First-principles data

Task: estimate the PET-OMat-S (machine-learned potential) result for BaRhGeSi2 (No. 107).
Answer: lowest ω_opt(Γ) (< 0 if imaginary) 109.5 cm⁻¹

Task: estimate the rVV10 result for ordered W0.75Mo0.25SO (No. 6) (under uniaxial strain of -1% in the [100] direction).
Answer: lowest ω_opt(Γ) (< 0 if imaginary) 17.85 cm⁻¹

Q: What does SevenNet-0 (machine-learned potential) give for ordered In0.5Ga0.5As0.25Sb0.75 (No. 25) (ε_biax = +2% in the (100) plane, all other strains zero)?
A: The lowest ω_opt(Γ) (< 0 if imaginary) is 39.84 cm⁻¹.

Task: estimate the Stillinger-Weber (force field) result for ordered CdS0.5Se0.25Te0.25 (No. 160) (+1.5% [1-100] uniaxial strain, lateral dimensions fixed).
Answer: lowest ω_opt(Γ) (< 0 if imaginary) 47.03 cm⁻¹

Task: estimate the GFN1-xTB (tight binding) result for ZrSi4C5 (No. 156).
Answer: lowest ω_opt(Γ) (< 0 if imaginary) 52.76 cm⁻¹

Q: What does PBEsol give for ordered CuTe0.5S0.5 (No. 36) (at the lattice parameters of Ag2TeS) (remark: doubtful: a control may not isolate what it is meant to, or may not be quite as described)?
A: The lowest ω_opt(Γ) (< 0 if imaginary) is -48.09 cm⁻¹.

Task: estimate the PBEsol result for Cs2Mg2Si2O7 (No. 162).
Answer: lowest ω_opt(Γ) (< 0 if imaginary) 53.23 cm⁻¹, average high-frequency dielectric constant 3.459, isotropic average of the lattice thermal conductivity tensor at 300 K 3.474 W/m-K, κ_ph(300 K) perpendicular to the c axis 2.618 W/m-K, c-axis lattice thermal conductivity at 300 K 5.186 W/m-K and isotropic average of the lattice thermal conductivity tensor at 300 K in the absence of isotopic disorder 3.497 W/m-K

Q: What does r²SCAN give for RbIn2 (No. 74) (at the lattice parameters of CsIn2)?
A: The lowest ω_opt(Γ) (< 0 if imaginary) is 43.10 cm⁻¹.

Task: estimate the BEEF-vdW result for calcium metaniobate (No. 12).
Answer: lowest ω_opt(Γ) (< 0 if imaginary) 135.0 cm⁻¹

Q: What does r²SCAN give for MgGa2Te4 (I-4)?
A: The lowest ω_opt(Γ) (< 0 if imaginary) is 58.69 cm⁻¹, the isotropic average of the lattice thermal conductivity tensor at 300 K is 4.478 W/m-K, the κ_ph(300 K) perpendicular to the c axis is 3.904 W/m-K, the c-axis lattice thermal conductivity at 300 K is 5.625 W/m-K and the isotropic average of the lattice thermal conductivity tensor at 300 K in the absence of isotopic disorder is 4.580 W/m-K.

Task: estimate the PBEsol result for SrCaCd2 (Fm-3m).
Answer: lowest ω_opt(Γ) (< 0 if imaginary) 60.01 cm⁻¹, total EPC strength λ 0.367 and electron mean free path at 300 K 7.379 nm

Q: What does PBEsol give for Ba2SrO3 (Immm) (+1.5% uniaxial strain along [010])?
A: The lowest ω_opt(Γ) (< 0 if imaginary) is -25.44 cm⁻¹, the average high-frequency dielectric constant is 4.176 and the directionally averaged long-wavelength refractive index is 2.043.